Computed values

PET-OMat-S (machine-learned potential) gives Mg3BeSeTe2S [#8] (remark: doubtful: the cell and its end members may not have kept one structure) an energy of mixing from BeMg3SeTe3 and BeMg3SeS3 in the Cm structure of 86.47 meV/atom.